Calculated properties

1. YF3 (P-3c1, no. 165), neutral Li_i center, simulation box of 24 atoms: r2SCAN (remark: doubtful: the reference from which the result counts may be unsound) largest atomic shift in the host crystal 0.964 Å
2. ZnCd3Se8 (R-3, no. 148): PBEsol (remark: doubtful) static ε_r 21.2
3. In2SnBr2I2 (C2/m, no. 12): r2SCAN cell volume per atom 38.1 A^3/atom
4. CaIrCoSi2 (I-4m2), (100) surface, 7.9 Å film: PBEsol vacuum work function 4.24 eV
5. Pb3Sn2S2Se3 (R3m, no. 160), Bi_S center (next to 6 Pb), substitution level 1/8: HSE06 (remark: doubtful) substitution energy 2.24 eV
6. laitakarite (Bi4Se3) (R-3m), In substituting for Bi (6-fold site), 1 in 16: r²SCAN+D3(BJ) substitution energy -0.37 eV
7. LaRuIn5 (P4/mmm, no. 123), neutral v_In center (12-fold site), simulation box of 28 atoms: r²SCAN+SOC DOS within ~0.4 eV of E_F 0.548 states/eV per atom
8. (110) BaZn2 surface (Imma, no. 74), 4.2 Å thick: PBEsol surface formation energy 0.64 J/m²
9. TiNiAl6 (C2, no. 5): PBEsol E_f -0.30 eV per atom
10. KInTe2 (I4/mcm, no. 140), neutral Te_In center, simulation box of 32 atoms: mBEEF total magnetization of the cell 0.996 μ_B, largest atomic spin magnetic moment 0.252 μ_B
11. KLiHgF6 (P312), (11-20) surface, 5.4 Å film: PBEsol valence band maximum below the vacuum level 7.94 eV
12. Fe2Si (P-3m1), (11-20) surface, 5.8 Å film: PBEsol average nearest-neighbour interatomic distance 2.345 Å, film thickness (nucleus to nucleus) 4.115 Å, min. internuclear distance 2.315 Å
13. VIrGa (P-62m, no. 189): r²SCAN+rVV10 cell volume per atom 13.8 A^3/atom
14. CrIrAl2 (Fm-3m), (110) surface, 4.2 Å film: BEEF-vdW (remark: doubtful: it includes the strain energy of another functional's geometry) surface formation energy 1.88 J/m²
15. GeSiC3 (Cm, no. 8), neutral v_Ge center (site 1 of 2), 50-atom supercell, referenced to the pure elements: HSE06 (remark: doubtful: it includes the strain energy of another functional's geometry) defect formation energy -0.85 eV
16. MgCu4Bi (F-43m, no. 216): HSE06 E_f -0.06 eV per atom
17. ScMnNi3Cu3 (R3, no. 146): PBEsol cell volume per atom 12.4 A^3/atom
18. HfNbAu (P4/nmm), (100) surface, 3.4 Å film: MS0 (remark: doubtful: it includes the strain energy of another functional's geometry) surface formation energy 2.10 J/m²
19. K2FeC4O4 (Fddd, no. 70), Mn_Fe center, substitution level 1/4: PBEsol total magnetization of the cell 1 μ_B, largest atomic spin magnetic moment 0.153 μ_B
20. MnFePt3Ni3 (P-4m2), Ti substituting for Mn, 1 in 4: r2SCAN substitution energy -1.25 eV
21. (001) LaAl3O6 surface (C2/c, no. 15), 5.4 Å thick: HSE06 surface formation energy 1.18 J/m²
22. Ti3Pt4Si4 (C2/m), As substituting for Si (next to 6 Pt and 3 Ti), 1 in 12: optPBE-vdW (remark: doubtful: it includes the strain energy of another functional's geometry) substitution energy 1.33 eV
23. (11-20) RbK5As2 surface (P3m1, no. 156), 11.5 Å thick: HSE06 (remark: doubtful: it includes the strain energy of another functional's geometry) surface formation energy 0.24 J/m²
24. Hf2Ta3Mo3C8 (P1): r²SCAN+D3(BJ)-ATM DOS within ~0.4 eV of E_F 0.287 states/eV per atom